TiCl4/W(110), clean surface (coverage 0.88 per nm², reacted: split into TiCl2 (on W) and 2 × Cl (on W), 2 Ti-Cl bonds opened) was studied in vdW-DF2 (remark: the same calculation in r2SCAN+rVV10 missed its lab check; other products may be lower), where its adsorption energy with surface reaction, referenced to the gas-phase molecule (exothermic negative) equals -2.36 eV.
AlEt3 adsorbed on Si(100)-(2×1), with one Cl on each dimer atom (coverage 0.85 per nm², reacted: split into AlC4H10Cl (with Cl from the surface, unbound) and C2H5 (on Si), 1 Al-C bond opened) was studied in HSE06-D3//r2SCAN+rVV10 (remark: not checked against measurements; counts from the monomer, though the vapour can be largely dimers; other products may be lower), where its adsorption energy with surface reaction, referenced to the gas-phase molecule (exothermic negative) equals -1.74 eV.
Within rev-vdW-DF2//r2SCAN+rVV10, V(NMe2)4 adsorbed on α-cristobalite SiO2(101) with 4.9 single silanols per nm² (coverage 0.61 per nm², reacted: VC8H26N4 (with H2 from the surface, on O)) (remark: the same calculation in r2SCAN+rVV10 missed its lab check; other products may be lower) is found to have an adsorption energy with surface reaction, referenced to the gas-phase molecule (exothermic negative) of -1.93 eV.
SiCl4 adsorbed on the hydroxylated (10-10) surface of wurtzite ZnO carrying 3.0 terminal OH, 3.0 bridging OH and 3.0 H2O per nm² (coverage 0.75 per nm², reacted: split into SiOHCl3 (with OH from the surface, unbound) and Cl (on Zn), 1 Si-Cl bond opened) was studied in rev-vdW-DF2//r2SCAN+rVV10 (remark: not checked against measurements; other products may be lower), where its adsorption energy with surface reaction, referenced to the gas-phase molecule (exothermic negative) equals -1.50 eV.
GeCl4 on unpassivated NiAl(110) (coverage 1.08 per nm², reacted: split into GeCl3 (on Al and Ni) and Cl (on Al and Ni), 1 Ge-Cl bond opened) was studied in r2SCAN+rVV10 (remark: this method missed its lab check; other products may be lower), where its adsorption energy with surface reaction, referenced to the gas-phase molecule (exothermic negative) equals -2.49 eV.
SiCl4 on unpassivated GaAs(110) (coverage 0.74 per nm², reacted: split into SiCl3 (on As) and Cl (on Ga), 1 Si-Cl bond opened) was studied in ωB97M-V//r2SCAN+rVV10 (remark: the same calculation in r2SCAN+rVV10 missed its lab check; other products may be lower), where its adsorption energy with surface reaction, referenced to the gas-phase molecule (exothermic negative) equals -1.36 eV.
WF6(ads) on bare β-phase Si3N4(0001) (coverage 0.67 per nm², reacted: split into WF4 (on N and Si) and 2 × F (on Si), 2 W-F bonds opened) was studied in ωB97M-V//r2SCAN+rVV10 (remark: not checked against measurements; the surface is metastable, as it has a lower form), where its adsorption energy with surface reaction, referenced to the gas-phase molecule (exothermic negative) equals -6.76 eV.
Within r2SCAN+rVV10, HfF4 on O-terminated TiN(111), with a full O layer occupying the next N layer's sites (coverage 1.08 per nm², reacted: split into HfF3 (on O and Ti) and F (on Ti), 1 Hf-F bond opened) (remark: not checked against measurements; an idealized termination; other products may be lower) is found to have an adsorption energy with surface reaction, referenced to the gas-phase molecule (exothermic negative) of -1.79 eV.
SiCl4 on alpha-Al2O3(0001) bearing 5.1 singly coordinated OH and 5.1 bridging OH per nm² (coverage 0.73 per nm², reacted: split into SiOHCl3 (with OH from the surface, unbound) and Cl (on Al), 1 Si-Cl bond opened) was studied in rev-vdW-DF2//r2SCAN+rVV10 (remark: not checked against measurements; other products may be lower), where its adsorption energy with surface reaction, referenced to the gas-phase molecule (exothermic negative) equals -1.21 eV.
AlEt3 adsorbed on bare Ge(100), with buckled dimers (p(2×2)) (coverage 0.78 per nm², reacted: split into AlC4H10 (on Ge) and C2H5 (on Ge), 1 Al-C bond opened) was studied in RPBE-D3//r2SCAN+rVV10 (remark: the same calculation in r2SCAN+rVV10 missed its lab check; counts from the monomer, though the vapour can be largely dimers; other products may be lower), where its adsorption energy with surface reaction, referenced to the gas-phase molecule (exothermic negative) equals -1.76 eV.
trisilylamine adsorbed on bare CoSi2(111), ending in a Si-Co-Si trilayer (coverage 0.91 per nm², reacted: split into Si3NH7 (on Co and Si), H (on Co) and H (on Co and Si), 2 Si-H bonds opened) was studied in vdW-DF2 (remark: not checked against measurements; other products may be lower), where its adsorption energy with surface reaction, referenced to the gas-phase molecule (exothermic negative) equals -0.85 eV.
1,3-dimethylimidazol-2-ylidene adsorbed on Si0.5Ge0.5(100)-(2×1), with one H on each dimer atom (coverage 0.82 per nm², reacted: C5H9N2 (with H from the surface, unbound)) was studied in r2SCAN+rVV10 (remark: not checked against measurements; one random arrangement of the alloy; other products may be lower), where its adsorption energy with surface reaction, referenced to the gas-phase molecule (exothermic negative) equals -1.17 eV.
Within rev-vdW-DF2//r2SCAN+rVV10, AlMe2Cl adsorbate on pristine AlN(10-10) (coverage 1.08 per nm², reacted: split into AlCH3Cl (on Al and N) and CH3 (on Al), 1 Al-C bond opened) (remark: not checked against measurements; counts from the monomer, though the vapour can be largely dimers; other products may be lower) is found to have an adsorption energy with surface reaction, referenced to the gas-phase molecule (exothermic negative) of -3.50 eV.
Within r2SCAN+rVV10, HBr on hydroxylated bixbyite In2O3(111) with 3.4 bridging OH per nm² (coverage 0.56 per nm², reacted: split into Br (on In) and H (on O), 1 Br-H bond opened) (remark: not checked against measurements; other products may be lower) is found to have an adsorption energy with surface reaction, referenced to the gas-phase molecule (exothermic negative) of -2.18 eV.
SiH2 adsorbed on amorphous HfO2 with 6.7 OH per nm² (coverage 0.84 per nm², reacted: SiOH3 (with OH from the surface, on O)) was studied in rev-vdW-DF2//r2SCAN+rVV10 (remark: not checked against measurements; one small patch, and a learned potential made the glass; other products may be lower), where its adsorption energy with surface reaction, referenced to the gas-phase molecule (exothermic negative) equals -0.91 eV.
H2S adsorbate on the W-terminated face of bare WC(0001) (coverage 1.14 per nm², reacted: split into S (on W) and 2 × H (on W), 2 S-H bonds opened) was studied in RPBE (remark: the same calculation in r2SCAN+rVV10 missed its lab check; other products may be lower), where its adsorption energy with surface reaction, referenced to the gas-phase molecule (exothermic negative) equals -4.44 eV.
Within ωB97M-V//r2SCAN+rVV10, SF4 adsorbed on bare anatase TiO2(101) (coverage 0.86 per nm², reacted: split into SF3 (on O) and F (on Ti), 1 S-F bond opened) (remark: not checked against measurements) is found to have an adsorption energy with surface reaction, referenced to the gas-phase molecule (exothermic negative) of -1.09 eV.
atomic N adsorbed on bare rutile SnO2(110) (coverage 0.78 per nm², reacted: NO (with O from the surface, on Sn)) was studied in rev-vdW-DF2//r2SCAN+rVV10 (remark: not checked against measurements; depends on the slab's thickness; other products may be lower), where its adsorption energy with surface reaction, referenced to the gas-phase molecule (exothermic negative) equals -2.71 eV.
TiCl4 at bare θ-TaN(0001) with Ta termination (coverage 1.12 per nm², reacted: split into TiCl2 (on Ta) and 2 × Cl (on Ta), 2 Ti-Cl bonds opened) was studied in vdW-DF2 (remark: the same calculation in r2SCAN+rVV10 missed its lab check; the surface is metastable, as it has a lower form; other products may be lower), where its adsorption energy with surface reaction, referenced to the gas-phase molecule (exothermic negative) equals -3.35 eV.
Within r2SCAN+rVV10, F2/Mo(110), clean surface (coverage 0.89 per nm², reacted: split into 2 × F (on Mo), 1 F-F bond opened) (remark: this method missed its lab check) is found to have an adsorption energy with surface reaction, referenced to the gas-phase molecule (exothermic negative) of -8.60 eV.
Within vdW-DF2, SiH3(NMe2) adsorbed on bare Ti(0001) (coverage 0.84 per nm², reacted: split into SiC2H6N (on Ti) and 3 × H (on Ti), 3 Si-H bonds opened) (remark: the same calculation in r2SCAN+rVV10 missed its lab check) is found to have an adsorption energy with surface reaction, referenced to the gas-phase molecule (exothermic negative) of -3.90 eV.
Within ωB97M-V//r2SCAN+rVV10, SiMe3Cl adsorbed on fluorinated bixbyite Y2O3(111), with 3.1 bridging F per nm² (coverage 0.52 per nm², reacted: split into SiC3H9 (on O) and Cl (on Y), 1 Si-Cl bond opened) (remark: not checked against measurements; other products may be lower) is found to have an adsorption energy with surface reaction, referenced to the gas-phase molecule (exothermic negative) of -2.16 eV.
PCl3/Rh(111), clean surface (coverage 1.01 per nm², reacted: split into P (on Rh) and 3 × Cl (on Rh), 3 P-Cl bonds opened) was studied in r2SCAN+rVV10 (remark: this method missed its lab check; other products may be lower), where its adsorption energy with surface reaction, referenced to the gas-phase molecule (exothermic negative) equals -6.15 eV.
Within rev-vdW-DF2//r2SCAN+rVV10, SiHCl3 on the hydroxylated (-111) facet of monoclinic-phase ZrO2 bearing 4.5 bridging OH nm⁻² (coverage 0.75 per nm², reacted: split into SiHCl2 (on O and Zr) and Cl (on Zr), 1 Si-Cl bond opened) (remark: not checked against measurements; other products may be lower) is found to have an adsorption energy with surface reaction, referenced to the gas-phase molecule (exothermic negative) of -1.90 eV.
AsH3 adsorbed on bare Co(0001) (coverage 1.19 per nm², reacted: split into As (on Co) and 3 × H (on Co), 3 As-H bonds opened) was studied in r2SCAN+rVV10 (remark: this method missed its lab check; other products may be lower), where its adsorption energy with surface reaction, referenced to the gas-phase molecule (exothermic negative) equals -3.52 eV.
Within r2SCAN+rVV10, BrF3/Cu(111), clean surface (coverage 1.14 per nm², reacted: split into Br (on Cu) and 3 × F (on Cu), 3 Br-F bonds opened) (remark: this method missed its lab check) is found to have an adsorption energy with surface reaction, referenced to the gas-phase molecule (exothermic negative) of -8.33 eV.